First-principles data

DFT (r2SCAN) run on Ge7SeTe6 in R3, -3.6% biaxial strain in the (0001) plane, other dimensions held finished: mean in-plane stress, positive in tension = -4.737 GPa
DFT (PBEsol) run on In3Sb in Pmm2, -3.6% biaxial strain in the (100) plane finished: mean in-plane stress, positive in tension = -1.036 GPa
rev-vdW-DF2 run on WMoSeTe3 in P3m1, -3% biaxial strain in the (0001) plane finished: mean in-plane stress, positive in tension = -5.626 GPa
Tersoff (force field) run on R8 Ge in R-3, biaxially strained by -0.75% in the (11-20) plane (remark: doubtful) finished: mean in-plane stress, positive in tension = -2.789 GPa
DFT (PBE) run on WMoO6 in P21/m, +3% biaxial strain in the (001) plane finished: mean in-plane stress, positive in tension = 6.612 GPa
DFT (PBE) run on Hf4Co7Ge6 in Im-3m, -1.5% biaxial strain in the (110) plane (remark: doubtful) finished: mean in-plane stress, positive in tension = -5.707 GPa
DFT (PBE) run on Sn2PbBaO6 in Pmm2, +2% equibiaxial strain in (100), other strain components zero finished: mean in-plane stress, positive in tension = 5.149 GPa
DFT-LDA run on SnPbSeTe in P21/m, -1.2% biaxial strain in the (100) plane finished: mean in-plane stress, positive in tension = -1.287 GPa
DFT (PBEsol) run on W2MoN3 in P-62c, biaxially strained by +1% in the (11-20) plane finished: mean in-plane stress, positive in tension = 7.687 GPa
DFT (r2SCAN) run on Hf2CaO5 in Cmcm, biaxially strained by +1.5% in the (001) plane finished: mean in-plane stress, positive in tension = 4.550 GPa
DFT (PBEsol) run on theta-Al2O3 in C2/m, -3% biaxial strain in the (001) plane finished: mean in-plane stress, positive in tension = -10.04 GPa
DFT (PBE) run on Ti2AgLaO6 in P4/mmm, +3.6% equibiaxial strain in (001), other strain components zero finished: mean in-plane stress, positive in tension = 11.98 GPa
DFT (r2SCAN) run on Ca4GeN4 in P2_1/c, biaxially strained by +3% in the (010) plane finished: mean in-plane stress, positive in tension = 5.330 GPa
SCAN run on CuRh in P-6m2, biaxially strained by -1% in the (0001) plane finished: mean in-plane stress, positive in tension = -4.372 GPa
DFT (PBE) run on SiO2 in P6222, +1.5% biaxial strain in the (11-20) plane finished: mean in-plane stress, positive in tension = 3.032 GPa
DFT (PBE) run on SnGeO4 in P21/c, +3% biaxial strain in the (001) plane, other dimensions held finished: mean in-plane stress, positive in tension = 9.661 GPa
DFT (PBE) run on DyPtBi in F-43m, -2.25% biaxial strain in the (001) plane finished: mean in-plane stress, positive in tension = -3.136 GPa
DFT (PBEsol) run on sinoite (Si2N2O), biaxially strained by +3% in the (001) plane finished: mean in-plane stress, positive in tension = 10.66 GPa
DFT (PBE) run on PbTaS2 in P6_3/mmc, -2.4% equibiaxial strain in (0001), other strain components zero finished: mean in-plane stress, positive in tension = -5.304 GPa
DFT (PBE) run on calcite-type GaBO3, biaxially strained by +3% in the (0001) plane finished: mean in-plane stress, positive in tension = 12.66 GPa
DFT (PBE) run on GeHf5N8 in I-4, biaxially strained by -2% in the (001) plane finished: mean in-plane stress, positive in tension = -2.040 GPa
DFT-LDA run on AlIn3O6 in R3, biaxially strained by -1.6% in the (0001) plane finished: mean in-plane stress, positive in tension = -6.508 GPa
DFT (PBE) run on CuO in P4_2/mmc, biaxially strained by +3% in the (001) plane (remark: doubtful) finished: mean in-plane stress, positive in tension = 5.269 GPa
DFT (PBEsol) run on Ge3Si3N8 in Imm2, -1.5% biaxial strain in the (001) plane finished: mean in-plane stress, positive in tension = -7.902 GPa